Simulation summary

crystal, symmetry, system, functional, remark, result
In2GaTe2Se, I4mm, "neutral Se-on-Te antisite (next to 1 Ga and 5 In), 30-atom cell", r²SCAN, -, mean outward shift of the defect site's first shell of neighbours -0.057 Å; largest shift of a host atom 0.102 Å
Hf2SnS4Se2, Cm, -, LDA, doubtful, mean electron effective mass 0.69 m_e
Y6ScGaN8, R-3m, "neutral vacant Y site (site 2 of 3), 48-atom cell", optPBE-vdW, "doubtful: the moment doesn't fit the electron count, so bands are partly filled on this k-mesh", net spin moment of the cell 2.255 μB; largest spin moment on one atom 0.205 μB
NbVFe2, P4/mmm, "vanadium-site W, 1 in 8", r²SCAN, doubtful, density of states within about 0.4 eV of the Fermi level 0.827 states/eV per atom; spin polarisation near the Fermi level 21.49 %; net spin moment of the cell 19.55 μB; largest spin moment on one atom 2.295 μB
ScHf2N3, P-3m1, "(10-10) surface, 11.0 Å film", GGA-PBEsol, -, density of states within about 0.2 eV of the Fermi level 0.296 states/eV per atom
Zr3Co4Ge2Si2, Immm, "neutral Co-on-Ge antisite, 33-atom cell", HSE, -, density of states within about 0.4 eV of the Fermi level 0.417 states/eV per atom
K2YSbTe4, P2/m, "Te-site Bi (next to 2 Sb and 1 Y), 1 in 16", r²SCAN, -, net spin moment of the cell 1 μB; largest spin moment on one atom 0.187 μB
TaWS4, Pmmn, -, HSE06+D3(BJ), -, density of states within about 0.4 eV of the Fermi level 0.284 states/eV per atom
TaW3S4Se4, Imm2, "neutral Se-on-S antisite (next to 1 Ta and 2 W), 24-atom cell", GFN1-xTB (tight binding), "doubtful: the cells may differ in a second way, such as a distortion that only some of them made, so their differences needn't come from the stated change", density of states within about 0.4 eV of the Fermi level 0.252 states/eV per atom
(100)-oriented Zr4NiGe surface, I422, 6.5 Å film, PET-OMat-S (machine-learned potential), -, surface energy 1.82 J/m2
(010)-oriented Ag2CuAl2 surface, Imm2, 3.8 Å film, r²SCAN, -, work function 4.08 eV
Sc4O5, I4/m, "neutral O vacancy (5-fold site), 36-atom cell, Sc-rich", r²SCAN, -, formation energy 0.68 eV
Sc4CP2, Pbam, -, MACE-MPA-0 (machine-learned potential), -, volume 17.7 Å³/atom
Sr2Ag2PBi, P3m1, -, HSE, -, density of states within about 0.2 eV of the Fermi level 0.009 states/eV per atom
(100)-oriented HfMoO4 surface, Cmmm, 6.7 Å film, HSE, doubtful, calculated band gap 1.05 eV
antiperovskite Sr3SnO, Pm-3m, "S substituting for Sn, 1 in 8", TM, -, net spin moment of the cell 0.001 μB; largest spin moment on one atom 0.000 μB